PBE run on corundum-type In2O3 (10-11), 6.9 Å film finished: average nearest-neighbor distance ⟨dNN⟩ = 2.128 Å, slab thickness d between the centres of the outermost atoms = 4.763 Å, minimum distance between any two atoms = 2.079 Å
PBEsol run on Hf in Fm-3m, neutral Hf vacancy, 27-atom cell finished: electronic density of states near the Fermi level (within about 0.4 eV) = 1.330 states/eV per atom